Computed values

Within r2SCAN+rVV10, a film of fcc Au(100) on tetragonal Nb<sub>4</sub>N<sub>5</sub>(100) is found to have a work of separation W<sub>sep</sub> of 1.95 J m-2, a shortest nearest-neighbor distance across the interface of 2.32 Å and a contact potential difference V<sub>CPD</sub> of 2.01 eV.
a film of rhombohedral RbTmS<sub>2</sub>(10-14) on rhombohedral ZnSnF<sub>6</sub>(01-12) was studied in r2SCAN+rVV10, where its work of separation W<sub>sep</sub> equals 0.524 J m-2, its shortest nearest-neighbor distance across the interface equals 2.20 Å and its dipole potential step across the interface equals -1.38 eV.
Within r2SCAN+rVV10, a film of cubic ZrO<sub>2</sub>(111) on hexagonal GaS(0001) is found to have a work of separation W<sub>sep</sub> of 0.461 J m-2, a shortest nearest-neighbor distance across the interface of 3.20 Å and a dipole potential step across the interface of 0.704 eV.
Within HSE06 with r2SCAN's spin-orbit shift, a bilayer with CH on top of BiClTe is found to have a computed bandgap of the bottom layer of 1.54 eV and a computed bandgap of the top layer of 4.32 eV.
Within r2SCAN+rVV10, a film of half-Heusler TaRuSb(100) on tetragonal Ba<sub>2</sub>ZrO<sub>4</sub>(001), fit 2 is found to have a work of separation W<sub>sep</sub> of 1.44 J m-2, a shortest nearest-neighbor distance across the interface of 2.00 Å and a dipole potential step across the interface of 1.96 eV.
amorphous Ba2P2O7 on GaN was studied in DFT (r2SCAN) (remark: a learned potential made the glass), where its gate dielectric density equals 3.91 g cm⁻³ and its insulator's high-frequency relative permittivity ε<sub>∞</sub> equals 2.56.
Within r2SCAN+rVV10, a film of trigonal CaMg<sub>2</sub>As<sub>2</sub>(10-11) on cubic InP(100) is found to have a work of separation W<sub>sep</sub> of 0.846 J m-2, a shortest nearest-neighbor distance across the interface of 2.56 Å and a dipole potential step across the interface of -0.858 eV.
Within r2SCAN+rVV10, a film of Th3P4-type Th<sub>3</sub>Sb<sub>4</sub>(110) on cubic BP(110) is found to have a work of separation W<sub>sep</sub> of 1.60 J m-2, a shortest nearest-neighbor distance across the interface of 2.32 Å and a dipole potential step across the interface of -1.17 eV.
Within r2SCAN+rVV10, a film of rhombohedral CuGaO<sub>2</sub>(01-12) on γ-AgI(100), fit 2 is found to have a work of separation W<sub>sep</sub> of 0.361 J m-2, a shortest nearest-neighbor distance across the interface of 2.57 Å and a dipole potential step across the interface of -0.519 eV.
a monoclinic Te<sub>2</sub>O<sub>5</sub>(100)/cubic GaAs(111)B heterostructure was studied in r2SCAN+rVV10 with HSE06 band edges, where its VBO (film − the substrate) equals -2.51 eV and its CBO (film − the substrate) equals -0.481 eV.
Within DFT (r2SCAN), an Au contact to InGaAs<sub>2</sub>(110) is found to have an interfacial energy of 0.584 J m-2.
Within HSE06 with r2SCAN's spin-orbit shift, ZrS3 on MoS2 is found to have a computed bandgap of the bottom layer of 2.07 eV and a computed bandgap of the top layer of 2.01 eV.